Computed values

HSE run on ordered In0.5Ga0.5As (#26), (010) face, film thickness 7.2 Å finished: E_vac − E_VBM = 5.2 eV
MS-PBEl run on LuCuO2 (P63/mmc), Ti substituting for Lu, 1 in 8 (remark: doubtful: it includes the strain energy of another functional's geometry) finished: substitutional energy = 1.9 eV
r²SCAN run on Mn3FeB4 (#6) finished: length of lattice vector a = 4.091 angstrom, unit-cell edge length b = 2.943 angstrom, c = 5.494 angstrom, density = 6.625 g/cm³, average nearest-neighbor distance ⟨dNN⟩ = 1.973 angstrom, ∠(a, c) of the conventional cell = 90.03 deg
r²SCAN+SOC run on Nb2AuC (#166), neutral gold monovacancy (V_Au), 28-atom supercell, referenced to the pure elements (remark: doubtful: it includes the strain energy of another functional's geometry) finished: energy of formation = 2.0 eV
r²SCAN+rVV10 run on Mo4S5Se2Te, sheet (remark: doubtful) finished: conduction band minimum below the vacuum level = 3.9 eV
r²SCAN run on PdAl2, (110) slab, thickness t ≈ 15 Å finished: WF = 4.5 eV
r²SCAN run on CaCu4P2 (#166), silicon-on-phosphorus substitution (Si_P), 1 out of 8 finished: substitutional energy = 0.8 eV
r²SCAN+D3(BJ) run on Zr2Ta2WC5 (C2/m), B substituting for C (next to 3 Ta and 3 Zr), 1 in 15 finished: near-Fermi-level density of states (DOS, window half-width ≈ 0.4 eV) = 0.256 states/eV per atom
HSE run on AgAl, (100) slab, parent-cubic {110} orientation, thickness of about 9 Å, with replacement of the outermost aluminum by indium (remark: doubtful) finished: near-Fermi-level density of states (DOS, window half-width ≈ 0.2 eV) = 0.337 states/eV per atom
r²SCAN run on Ga2GeBi (#122) finished: theoretical bandgap = 0.0 eV
r²SCAN run on TlBr (P63/mmc) finished: ΔHf = -1.0 eV per atom [observed: TlBr (Pm-3m): formation enthalpy -41.2 kcal/mol, or -0.893 eV/atom (298 K)]
r²SCAN run on Hf2TiO6 (#136), (001) face, film thickness 9.4 Å finished: conduction band minimum below the vacuum level = 2.1 eV
r²SCAN+D3(BJ)-ATM run on AgSn (#87) finished: near-Fermi-level density of states (DOS, window half-width ≈ 0.2 eV) = 0.359 states/eV per atom
r²SCAN run on CoCu4 (R-3m) finished: ΔHf = 0.1 eV per atom
rVV10 run on PtTeSe2S2 (#1) finished: density = 6.400 g/cm³, average nearest-neighbor distance ⟨dNN⟩ = 2.557 angstrom, mean separation ⟨d⟩ between selenium and its 2 closest neighbors = 2.653 angstrom, mean separation ⟨d⟩ between sulfur and its 2 closest neighbors = 2.543 angstrom
PET-OMAD-S (machine-learned potential) run on Ag2SnSe2Te (#36) (remark: without LO-TO splitting) finished: highest phonon wavenumber at q = 0 (without LO–TO splitting) = 230 1/cm
SevenNet-0 (machine-learned potential) run on Sr2Mg5Ag5 (#47) finished: ΔHf = -0.3 eV per atom
GGA-PBEsol run on YBiO2I2, ultrathin sheet (remark: doubtful) finished: E_vac − E_VBM = 6.2 eV
r²SCAN run on Ba2BiI (R-3m), (11-20) surface, 12.6 Å film finished: E_vac − E_VBM = 3.3 eV
HSE run on SrCaCu2As2 (#164), (11-20) face, film thickness 6.3 Å finished: average nearest-neighbor distance ⟨dNN⟩ = 2.576 angstrom, film thickness t from the outermost nuclear positions = 4.455 angstrom, closest atom–atom distance = 2.337 angstrom
HISS run on FeCoPt4Ni4 (#99), (110) face, film thickness 7.5 Å finished: theoretical bandgap = 0.0 eV
PET-OMAD-S+D3(BJ) (machine-learned potential) run on ZnPSeS2 (#12), ultrathin sheet, 1L nanosheet finished: cleavage energy Ecl = 0.5 J/m2
HSE run on Pt4Cu5Al (#2), (001) face, film thickness 11.5 Å (remark: doubtful: it includes the strain energy of another functional's geometry) finished: specific surface energy = 1.8 J/m2
GGA-PBEsol run on CrMoCN (#156) finished: lowest zone-centre optic mode frequency (negative when imaginary) = 150.7 1/cm